formula, symmetry, case, functional, remark, result
monoclinic TiZr4Hf3N8, "Cm, no. 8", -, DFT (PBEsol), -, electronic DOS in a window of about ±0.4 eV centered on the Fermi energy 0.331 states/eV per atom
tetragonal Al4PdPt3Ca2, "P-4m2, no. 115", "Au substitutional on Pt (Au_{Pt}) (4-fold site), 1 in 12", HSE06 hybrid DFT, -, electronic DOS in a window of about ±0.4 eV centered on the Fermi energy 0.392 states/eV per atom
tetragonal AlMo2W, "P42/mmc, no. 131", "neutral interstitial O (O_{i}), 32-atom cell", DFT (PBEsol), -, electronic DOS in a window of about ±0.4 eV centered on the Fermi energy 0.456 states/eV per atom
tetragonal SnPt6Mg, "P4/mmm, no. 123", "neutral Sn vacancy (V_{Sn}), 32-atom cell", r2SCAN meta-GGA, -, electronic DOS in a window of about ±0.4 eV centered on the Fermi energy 0.693 states/eV per atom
orthorhombic Ni4Sc3Ge2Si2, "Immm, no. 71", "Cu substitutional on Ni (Cu_{Ni}), 25% Cu", DFT-LDA, -, electronic DOS in a window of about ±0.4 eV centered on the Fermi energy 0.509 states/eV per atom
monoclinic Rh5Cr2, "C2/c, no. 15", -, DFT (PBEsol), -, electronic DOS in a window of about ±0.4 eV centered on the Fermi energy 1.095 states/eV per atom; Voigt–Reuss–Hill shear modulus 141.1 GPa; isotropic Young's modulus in the Voigt–Reuss–Hill (VRH) scheme 364.4 GPa; Poisson's ratio (Voigt–Reuss–Hill average) 0.291; longitudinal sound speed in the polycrystalline material 6.481 km s⁻¹; polycrystalline shear wave velocity 3.519 km s⁻¹
monoclinic Ga5Mg, "C2/m, no. 12", "neutral interstitial B (B_{i}), 36-atom cell", r2SCAN meta-GGA, -, electronic DOS in a window of about ±0.4 eV centered on the Fermi energy 0.340 states/eV per atom
tetragonal Zn8Pd6IrCo, "I4/mmm, no. 139", -, SCAN, -, electronic DOS in a window of about ±0.4 eV centered on the Fermi energy 0.334 states/eV per atom
orthorhombic PtNbSi, "Pnma, no. 62", "Co substitutional on Pt (Co_{Pt}), 25% Co", AM05, -, electronic DOS in a window of about ±0.4 eV centered on the Fermi energy 0.573 states/eV per atom
orthorhombic Ga3Pt4Y2Si, "C222, no. 21", "In substitutional on Ga (In_{Ga}) (4-fold site), 1 in 9", HSE06 hybrid DFT, -, electronic DOS in a window of about ±0.4 eV centered on the Fermi energy 0.312 states/eV per atom
trigonal HgGeTe, "P3m1, no. 156", "neutral Hg vacancy (V_{Hg}), 27-atom cell", HSE06 hybrid DFT, -, electronic DOS in a window of about ±0.4 eV centered on the Fermi energy 0.084 states/eV per atom
monoclinic Ge10SiC, "Cm, no. 8", "neutral Si self-interstitial (Si_{i}), 36-atom cell", r2SCAN meta-GGA, -, electronic DOS in a window of about ±0.4 eV centered on the Fermi energy 0.055 states/eV per atom
trigonal V2NbS6, "P-31m, no. 162", -, r2SCAN+D3(BJ), -, electronic DOS in a window of about ±0.4 eV centered on the Fermi energy 0.515 states/eV per atom; spin polarisation near the Fermi level 71.30 %; maximum local spin moment 1.353 μB
Ta4WSe10, -, "Bi substituting for Ta (site 4 of 4) in a sheet, 1 in 8", HSE06 hybrid DFT, -, electronic DOS in a window of about ±0.4 eV centered on the Fermi energy 0.275 states/eV per atom
AgBrCl, -, "neutral Ag vacancy (V_{Ag}) in a sheet, 36-atom cell", HSE06 hybrid DFT, "doubtful: the run may have ended in a false, metastable or unconverged electronic or spin state", electronic DOS in a window of about ±0.4 eV centered on the Fermi energy 0.573 states/eV per atom
monoclinic MoWTaSe6, "Cm, no. 8", -, optPBE-vdW, -, electronic DOS in a window of about ±0.4 eV centered on the Fermi energy 0.376 states/eV per atom
MgAl2Nb6C3, Cm, -, DFT (PBEsol), doubtful: it relaxed to a cell whose proportions differ from the given one's by over 8%, electronic DOS in a window of about ±0.4 eV centered on the Fermi energy 0.389 states/eV per atom; Voigt–Reuss–Hill shear modulus 111.0 GPa; isotropic Young's modulus in the Voigt–Reuss–Hill (VRH) scheme 272.3 GPa; highest Γ-point phonon frequency of the simulation cell 661.5 cm-1; ΔE_mix vs. R3m MgNb2C and R3m AlNb2C -1.398 meV atom⁻¹; Poisson's ratio (Voigt–Reuss–Hill average) 0.227
monoclinic Cu2CaSb2O4Se2, "C2/m, no. 12", "Ge substitutional on Sb (Ge_{Sb}), 1 in 8", HISS, -, electronic DOS in a window of about ±0.4 eV centered on the Fermi energy 0.198 states/eV per atom
rhombohedral Ti3Hf4N7, "R3m, no. 160", "C substitutional on N (C_{N}) (site 5 of 7), 4.76% C", HSE06 hybrid DFT, -, electronic DOS in a window of about ±0.4 eV centered on the Fermi energy 0.274 states/eV per atom
hexagonal Ni12Hf2P7, "P-6, no. 174", "Ti substitutional on Hf (Ti_{Hf}) (15-fold site), 1 in 4", HSE06 hybrid DFT, -, electronic DOS in a window of about ±0.4 eV centered on the Fermi energy 0.267 states/eV per atom
D019 titanium trialuminide, -, "neutral Al-on-Ti antisite defect (Al_{Ti}), 48-atom cell", DFT (PBEsol), -, electronic DOS in a window of about ±0.4 eV centered on the Fermi energy 0.543 states/eV per atom
rhombohedral Ir3TiO8, "R-3, no. 148", "N substitutional on O (N_{O}) (next to 3 Ir), 1 in 16", optB88-vdW, -, electronic DOS in a window of about ±0.4 eV centered on the Fermi energy 0.416 states/eV per atom
PdW31, Fm-3m, -, DFT-LDA, -, electronic DOS in a window of about ±0.4 eV centered on the Fermi energy 0.537 states/eV per atom
orthorhombic molybdenum diphosphide, "Cmc21, no. 36", "N substitutional on P (N_{P}) (5-fold site), 1 in 24", DFT (PBEsol), -, electronic DOS in a window of about ±0.4 eV centered on the Fermi energy 0.195 states/eV per atom
NiSb2, Pa-3, -, DFT (PBEsol), -, electronic DOS in a window of about ±0.4 eV centered on the Fermi energy 0.376 states/eV per atom
tetragonal Sn3AuPt4La2, "P-4m2, no. 115", -, WC, -, electronic DOS in a window of about ±0.4 eV centered on the Fermi energy 0.591 states/eV per atom
Sc2CoAl8, P4/mmm, "neutral C interstitial, 33-atom cell", DFT (PBEsol), -, electronic DOS in a window of about ±0.4 eV centered on the Fermi energy 0.318 states/eV per atom
hexagonal Co3Rh3W2, "P-6m2, no. 187", "neutral Co vacancy (V_{Co}), 24-atom cell", DFT (PBEsol), -, electronic DOS in a window of about ±0.4 eV centered on the Fermi energy 0.786 states/eV per atom; spin polarisation near the Fermi level -6.35 %; total magnetization of the cell 3.345 μB; maximum local spin moment 0.536 μB
Mn2Pd5Sb, Pbam, "neutral Pd vacancy (site 2 of 3), 32-atom cell", HSE06 hybrid DFT, -, electronic DOS in a window of about ±0.4 eV centered on the Fermi energy 0.278 states/eV per atom; total magnetization of the cell 0.080 μB; maximum local spin moment 4.531 μB
MgAg6Bi, P-6m2, "neutral Ag vacancy (site 2 of 2), 24-atom cell", vdW-DF-cx, -, electronic DOS in a window of about ±0.4 eV centered on the Fermi energy 0.334 states/eV per atom
tetragonal SnTi2Mg, "P4/mmm, no. 123", "neutral Mg vacancy (V_{Mg}), 32-atom cell", r2SCAN+SOC, -, electronic DOS in a window of about ±0.4 eV centered on the Fermi energy 0.933 states/eV per atom
Ti5Mo3N4, Pmm2, "Bi substituting for Mo (site 1 of 3), 1 in 6", HSE06 hybrid DFT, -, electronic DOS in a window of about ±0.4 eV centered on the Fermi energy 0.426 states/eV per atom